Simulation summary

According to DFT (r2SCAN), NSSc4 in C2/m, No. 12 has a partial DOS of Sc 3d states at E_F per eV and Sc atom of 0.48, a partial DOS of N 2p states at E_F per eV and N atom of 0.017 and a partial DOS of S 3p states at E_F per eV and S atom of 0.023.